Calculated properties

| Crystal | Symmetry | Case | Theory | Remark | Result |
|---|---|---|---|---|---|
| 4H-SiC | P63mc | As–vacancy complex (As_Si–v_Si), 4H host, spin-1/2 pair with charge -2 on two quasi-cubic silicon sites, roughly C1 symmetry | hybrid DFT (HSE06) | - | summed spin population Σρ(As) 0.00 electrons; summed spin population Σρ(C) 0.96 electrons; summed spin population Σρ(Si) 0.04 electrons |
| Si at the Σ5 (001) twist grain boundary in bcc Mo | - | substituting on the most open Mo site, one solute atom per 0.99 nm² | DFT (r2SCAN) | this method missed its lab check | solute binding energy relative to a substitutional site in bulk Mo, negative if bound -0.05 eV |
| Rh_6 cluster adsorbed on Ag(111) | - | putative global minimum, unreacted with the surface | RPBE | the same calculation in r2SCAN+rVV10 missed its lab check | energy released per atom when isolated adatoms aggregate into the cluster (positive if exothermic) 1.28 eV; energy cost of splitting off one atom as an isolated adatom 1.67 eV; energy per metal atom referenced to the bulk phase of the metal 1.46 eV; E_bind per atom, free-atom reference (positive = stable) 3.53 eV; energy to split into supported clusters of 4 and 2 atoms 1.90 eV; energy to split into supported clusters of 3 and 3 atoms 2.02 eV |
| the aqueous oxidation of the Ge-Si bond of GeH(SiH3)F-SiH3 (a cluster model of SiGe) by H2O2 | - | 3 further explicit waters, etchant at 1 mol/L, multistep oxidation | r²SCAN-D4/SMD//B3LYP-D4 | this method missed its lab check; in ωB97M-V/SMD it lies below a neighboring minimum, so is no barrier from that side | Gibbs free energy of the first transition state (Si-O bond formation and 2 H transfers) relative to the separated reactants at 25 °C 57.8 kJ/mol |
| bare W(110) | - | bis(diethylamino)silane adsorbed, 1.13 nm² cell | r²SCAN+rVV10 | crowded by its periodic images | shortest Si–W distance between the molecule and the surface (Si in the molecule, W in the surface) 2.54 Å; shortest H–W distance between the molecule and the surface (H in the molecule, W in the surface) 1.81 Å; shortest N–W distance between the molecule and the surface (N in the molecule, W in the surface) 2.34 Å; relative lengthening of the molecule's most elongated Si-H bond upon adsorption 14 %; sum of the Bader net atomic charges over the adsorbed molecule -0.63 e |
| Cu2O | Pn-3m | interstitial Cl | hybrid DFT (HSE06) | a lower state may be missing; a further charge may be stable; this method missed its lab check | max. stable charge state q 0.00 e; lowest charge state that is stable -1 e |
| (111) surface of silicon with every outermost atom terminated by a single hydrogen atom | - | etch step (*Si)3Si(OH) + H2O(g) → (*Si)2Si(OH)2 + *SiH (H2O breaking the Si-Si back bond), 1.15 nm² surface cell | transition-state theory on r²SCAN+rVV10 | this method missed its lab check on barriers | log10(r/s⁻¹) for barrier crossing per vacant site from the gas at 1 Torr and 25 °C -22.4; log10(r/s⁻¹) for barrier crossing per vacant site from the gas at 1 Torr and 250 °C -12.0; log10(r/s⁻¹) for barrier crossing per vacant site from the gas at 1 Torr and 600 °C -6.3; log10 of the rate constant in s⁻¹ for reaction from the adsorbed state at 25 °C -19.2; log10 of the rate constant in s⁻¹ for reaction from the adsorbed state at 250 °C -6.0; log10 of the rate constant in s⁻¹ for reaction from the adsorbed state at 600 °C 1.1 |
| InGaZnO4 (amorphous) | - | O atom (bonded to 2 In and 2 Ga at 1.86 to 2.34 Å), melt-quench model no. 5, without defects | DFT (r2SCAN) | such values missed their lab check; a learned potential made the glass | ¹⁷O NMR quadrupolar coupling parameter C_Q 3.21 MHz; asymmetry η_Q of the quadrupole coupling tensor 0.32 |
| bare β-Ga2O3 (010) surface | - | surface O atom (bonded to 2 Ga, and to Mo of the adsorbate; 0.1 Å above the adsorbate-free surface's top heavy atom) beside the adsorbed product of the step MoO2Cl2 → MoO2Cl* + Cl*, surface concentration Γ = 0.73 nm⁻² | PBEsol ΔSCF on r²SCAN+rVV10 geometries | its lab check passed, but had no case like this; the surface is metastable, as it has a lower form; the product may have lower forms | O 1s BE (vs. E_vac of the adsorbate-free surface, one-point calibration to experiment) 537.42 eV; O 1s chemical shift referenced to the substrate's own O 1s line 0.99 eV |
| Y6Pt13Ga4 | Im-3m | structure optimized with r2SCAN | HSE06 + Boltzmann transport with a constant relaxation time | the same calculation in r2SCAN missed its lab check on Hall coefficients for a constant mean free path; the mean Hall coefficient's sign depends on the scattering that is assumed | ordinary low-field Hall coefficient R_H at 295 K (negative for electrons) -7.18 ×10⁻¹⁰ m³/C |
| amorphous In-Ga-Zn oxide (In:Ga:Zn = 2:1:1) | - | Zn atom (bonded to 4 O; 3.66 Å from the defect) at an O vacancy holding two H (charge +2; as one H on metal and a hydroxyl; the missing O was bonded to 1 In, 1 Ga and 2 Zn; nearest metals In at 1.8 Å, Zn at 2.0 Å, Zn at 2.2 Å, Ga at 2.4 Å and Zn at 3.6 Å) | DFT (r2SCAN) | not checked against measurements; a learned potential made the glass; without the cell's charged background, about 0.2 eV higher per unit of positive charge; with the core hole its sign may differ | initial-state ΔBE(Zn 1s) vs. the Zn mean in the defect-free film -0.25 eV; change in the atom's initial-state Zn 1s binding energy on introducing the defect 0.21 eV |
| Br_Si in NiSi(111) (Ni/Si-terminated, site depth 0.3 Å) | - | indexed with b < a < c, Br off-site after relaxation | rev-vdW-DF2 | this method missed its lab check on pure metals | energy to replace one silicon atom with bromine, referred to gaseous HBr less half a molecule of H2 and to solid silicon -0.29 eV; seg. energy (ref. like site at depth 4.9 Å, negative favors this site) -3.30 eV |
| substitutional Zn at the Al site 2.2 Å below the Al/Ir-terminated IrAl(110) surface | - | - | BEEF-vdW on rescaled rev-vdW-DF2 geometries | the same calculation in rev-vdW-DF2 missed its lab check on pure metals | substitution energy of Zn for Al relative to bulk Zn and bulk Al 1.53 eV; seg. energy (ref. like site at depth 4.4 Å, negative favors this site) 0.20 eV |
| reaction Co(O)H(g) + e⁻ → CoO⁺(g) + H(g) + 2e⁻ | - | - | CCSD(T)//ωB97X-D3(BJ) | not checked against measurements; some of this molecule's thresholds have a large triples correction | thermochemical threshold E_th(0 K) 11.18 eV |
| the reaction CH* → C* + H* on Ru(0001) | - | - | rev-vdW-DF2 | not checked against measurements | ΔE_rxn (species adsorbed separately) 0.05 eV |
| Y3ReB7 | Cmcm | after r2SCAN structural relaxation, unit cell with a < c < b | r²SCAN + spin-orbit coupling | - | areal ballistic conductance for transport normal to the (001) plane 0.163 ×10¹⁵ S/m²; areal ballistic conductance for transport normal to the (100) plane 0.250 ×10¹⁵ S/m²; areal ballistic conductance for transport normal to the (010) plane 0.154 ×10¹⁵ S/m²; areal ballistic conductance for transport normal to the (110) plane 0.247 ×10¹⁵ S/m²; areal ballistic conductance for transport normal to the (101) plane 0.243 ×10¹⁵ S/m²; areal ballistic conductance for transport normal to the (011) plane 0.163 ×10¹⁵ S/m² |
| aqueous ligand substitution [TaO(OH)3(H2O)2] + C4H6O4 → [TaO(C4H5O4)(OH)2(H2O)2] + H2O | - | ligand, in any protonation state: succinate | ωB97M-V/C-PCM//B3LYP-D4 with no outer waters | not checked against measurements, and ωB97M-V/SMD's mean absolute error on binding constants is 8.1 log units | log K_eq at 25 °C 4.5 |
| gas-phase reaction SiMe3(NiPr2) → SiMe3(NHiPr) + propene | - | - | CCSD(T)//PBE0-D3(BJ) | not checked against measurements | ΔH‡_298K for a single step 281.0 kJ/mol |
| rhodium cluster (n = 5) on a bare NiAl(110) substrate | - | unreacted with the surface | RPBE | the same calculation in r2SCAN+rVV10 missed its lab check | energy of the heaped or upright form less the flat-lying form 1.14 eV |
| gaseous W(CO)3(NH3) | - | name: amminetricarbonyltungsten | ωB97X-D3(BJ) | - | shortest W–C bond length (central atom to ligand) 1.913 Å; maximum centre-to-ligand W–C distance 1.946 Å; distance between W and N 2.301 Å; smallest C–W–C bond angle 84 °; largest ∠C–W–C 86 °; θ_min(C–W–N) 112 ° |
| a free-standing (-111) film of 6 cation layers cut from monoclinic (P21/c) ZrO2 | - | with 2 H2O taken up on each face per 44 Å² cell | r²SCAN+rVV10 | not checked against measurements | percent change in the distance between cation planes 1 and 2 with respect to the bulk (counting inward from each surface and averaging the two) 0.2 %; percent change in the distance between cation planes 2 and 3 with respect to the bulk (counting inward from each surface and averaging the two) 0.3 %; percent change in the distance between cation planes 3 and 4 with respect to the bulk (counting inward from each surface and averaging the two) 0.3 % |
| H-capped (2×2) GaP(001) | - | reaction InCH3(g) → InCH3* (adsorption of a growth species), one H on each dimer, 1.18 nm² cell | HSE06-D3(BJ)//r²SCAN+rVV10 | its k-points omit Γ, so the gap may be too wide | theoretical gap of the thin slab with its surface states (before adsorption) 2.46 eV; highest occupied level of the slab (before adsorption, relative to vacuum) -5.35 eV; lowest unoccupied level of the slab (before adsorption, relative to vacuum) -2.90 eV; theoretical gap of the thin slab with its surface states (with the molecule adsorbed) 2.04 eV; highest occupied level of the slab (with the molecule adsorbed, relative to vacuum) -5.03 eV; lowest unoccupied level of the slab (with the molecule adsorbed, relative to vacuum) -2.98 eV |
| Si adatom on Mo/Si-terminated A15 Mo3Si(100) | - | non-reconstructed surface, lowest-γ termination | DFT (PBEsol) | the same calculation in r2SCAN missed its lab check on pure metals' adatoms | migration energy along the faster of two perpendicular surface directions 0.69 eV; activation energy of diffusion, formation plus migration (along the faster of two perpendicular surface axes, stoichiometric crystal at 300 °C) 1.44 eV; diffusion barrier along the slower of two orthogonal surface directions 0.69 eV; activation energy of diffusion, formation plus migration (along the slower of two perpendicular surface axes, stoichiometric crystal at 300 °C) 1.44 eV |
| hfac loss from BOC(CF3)(CHC(CF3)(O))* to give B* and hfac* on Rh(111) | - | hfac: hexafluoroacetylacetonate | rev-vdW-DF2 | - | length of the breaking B-O bond in the transition state 1.99 Å; absolute value of the transition-state imaginary frequency, frozen slab 112 cm⁻¹; net atomic Bader charges summed over the adsorbate in the transition state -0.66 e; ZPE correction to the forward barrier -0.06 eV |
| alpha-Al2O3 | R-3c | interstitial W, charge +1, spin 1/2, about Ci symmetry, nucleus: W with 6 O at 2.13 to 2.15 Å and 2 Al at 2.28 Å, part of the defect and with the most spin | hybrid DFT (HSE06) | transition-metal guests' couplings missed their lab check; the orbital term is left out, and may be large; the isotropic part lacks core polarization; in a test radical the isotropic part was over 25% off the all-electron value | anisotropic ¹⁸³W hyperfine coupling constant b (A∥ = a + 2b) 21.9 MHz |
| W5Si3 | I4/mcm | Cl on the Si site (Cl_Si), Si on Wyckoff site 8h | PBEsol + defect scattering theory | not checked against measurements; spin-orbit coupling would change it | Tr(Δρ_0)/(3c) (c → 0) 39.3 μΩ cm per at.% |
| Sc-doped wurtzite GaN with Sc on 8.33% of cation sites | - | (0001) growth plane, -3% biaxial strain, one quasi-random Ga44Sc4N48 simulation cell, free of domain walls | DFT (PBEsol) | the same calculation in r2SCAN+rVV10 missed its lab check | effective piezoelectric coefficient d33,f of a clamped film along the film normal 1.16 pm/V |
| AlH2Cl on the mixed aluminum/cobalt-terminated CoAl (110) surface | - | - | optB88-vdW//rev-vdW-DF2 | the same calculation in rev-vdW-DF2 missed its lab check | adsorption energy, with more negative values meaning stronger binding -3.34 eV; ΔE_f (vs. Al(s), HCl(g), H2(g)) -3.73 eV |
| neutral Cr atom interacting with a neutral Lu atom in vacuum | - | lowest-energy state found, with respect to the isolated atoms | scalar-relativistic LDA | not checked against measurements | interaction potential at an internuclear distance of 1.3 Å 24.07 eV; interaction potential at an internuclear distance of 1.4 Å 13.50 eV; interaction potential at an internuclear distance of 1.5 Å 7.268 eV; interaction potential at an internuclear distance of 1.6 Å 3.249 eV; interaction potential at an internuclear distance of 1.8 Å -0.295 eV; interaction potential at an internuclear distance of 2 Å -1.239 eV |
| Sr/Zr co-substituted GaN in the layered hexagonal phase, kept flat, with cation-site fractions of 8.33% and 8.33%, respectively | - | zero stress, one Ga40Sr4Zr4N48 special quasirandom structure (SQS) | r²SCAN+rVV10 | - | mean Bader charge on Ga atoms 1.66 e; mean Bader charge on Sr atoms 1.42 e; mean Bader charge on Zr atoms 2.34 e; mean Bader charge on N atoms -1.70 e |
| gas-phase dissociative ionization e⁻ + TiCl(OMe)3 → Ti(OMe)3 + Cl⁺ + 2 e⁻ | - | - | B2GP-PLYP-D3(BJ)//ωB97X-D3(BJ) | not checked against measurements | thermochemical threshold E_th(0 K) 17.30 eV |
| amorphous SiO2 with 4.1 Si-CH3 per nm² | - | etch step (*O)3Si(CH3) + HF(g) + H2O(g) → (*O)3SiF + CH4(g) + H2O(g) (HF replacing CH3, with H2O as the proton's relay), at the Si that starts bonded to O at 1.61, O at 1.64, O at 1.66 and C at 1.84 Å, whose 1.84 Å bond breaks, 1.45 nm² cell | r²SCAN+rVV10 | one patch of a glass that a learned potential made; one site of one small amorphous model | vibrational zero-point correction to ΔE‡ with respect to the pre-reaction adsorption complex -0.08 eV; ZPE correction to the transition-state energy relative to the separated reactants 0.11 eV; ZPE correction to the coadsorption energy of both molecules before reaction 0.18 eV |